Within PBEsol, Pd5Pt3Se8 (space group P1) is found to have an E_form of -0.31 eV/atom. Within rev-vdW-DF2, an atomically thin sheet of GeSb2Se4 (space group R3m) (number of layers: 2) is found to have an average nearest-neighbor distance of 2.780 Å and a vertical distance between the top and bottom atoms of 23.66 Å.